Computed values

| Formula | Theory | Remark | Result |
|---|---|---|---|
| melt-quenched amorphous Al13.1Si10.2Ti8Y5.1O63.6 | r²SCAN with HSE06's shift | a learned potential made the glass | calculated Tauc gap 4.466 eV; refractive index at 633 nm 1.820 |
| melt-quenched amorphous germanium-antimony-tellurium-selenium (26 at.% Ge, 29 at.% Sb, 40 at.% Te and 5 at.% Se) | r²SCAN with HSE06's shift | a learned potential made the glass; this method failed a lab check: Tauc gap, between like materials | calculated Tauc gap 0.411 eV |
| melt-quenched amorphous Al15.5Y8.1Si7.7Hf7.4O52.7N8.6 | r²SCAN with HSE06's shift | a learned potential made the glass | calculated Tauc gap 4.771 eV; refractive index at 633 nm 1.879 |
| melt-quenched amorphous indium-germanium-silicon-selenium (12 at.% In, 31 at.% Ge, 13 at.% Si and 44 at.% Se) | r²SCAN with HSE06's shift | a learned potential made the glass; this method failed a lab check: Tauc gap, between like materials | calculated Tauc gap 0.761 eV |
| melt-quenched amorphous Hf26.5Nb5.8O67.6 | r²SCAN with HSE06's shift | a learned potential made the glass | calculated Tauc gap 4.317 eV; refractive index at 633 nm 2.121 |
| amorphous Si83B17 oxide | r²SCAN with HSE06's shift | a learned potential made the glass | calculated Tauc gap 8.329 eV; refractive index at 633 nm 1.472 |
| amorphous Ta71Nb21La8 oxide | r²SCAN with HSE06's shift | a learned potential made the glass | calculated Tauc gap 4.500 eV; refractive index at 633 nm 2.131 |
| melt-quenched amorphous Zr15.4Y9.8Hf5.2Si4.5O65 | r²SCAN with HSE06's shift | a learned potential made the glass | calculated Tauc gap 5.482 eV; refractive index at 633 nm 2.025 |
| melt-quenched amorphous Nb14Te17.1O69 | r²SCAN with HSE06's shift | a learned potential made the glass | calculated Tauc gap 3.637 eV; refractive index at 633 nm 2.213 |
| melt-quenched amorphous Si26.5Ca10.8B4.1O35.7N22.8 | r²SCAN with HSE06's shift | a learned potential made the glass | calculated Tauc gap 5.192 eV; refractive index at 633 nm 1.764 |
| amorphous Si78Zn22 oxide | r²SCAN with HSE06's shift | a learned potential made the glass | calculated Tauc gap 5.053 eV; refractive index at 633 nm 1.522 |
| melt-quenched amorphous Hf22Y11.2Si2.9O58.8N5.1 | r²SCAN with HSE06's shift | a learned potential made the glass | calculated Tauc gap 4.629 eV; refractive index at 633 nm 2.057 |
| melt-quenched amorphous germanium-arsenic-tellurium-selenium (26 at.% Ge, 44 at.% As, 21 at.% Te and 9 at.% Se) | r²SCAN with HSE06's shift | a learned potential made the glass; this method failed a lab check: Tauc gap, between like materials | calculated Tauc gap 0.626 eV |
| melt-quenched amorphous Al25.7Si8.1Y4.6O61.6 | r²SCAN with HSE06's shift | a learned potential made the glass | calculated Tauc gap 6.193 eV; refractive index at 633 nm 1.673 |
| melt-quenched amorphous Si21.1Al15.9O56.7N6.3 | r²SCAN with HSE06's shift | a learned potential made the glass | calculated Tauc gap 6.093 eV; refractive index at 633 nm 1.615 |
| amorphous As39Ge30Te31 | r²SCAN with HSE06's shift | a learned potential made the glass; this method failed a lab check: Tauc gap, between like materials | calculated Tauc gap 0.420 eV |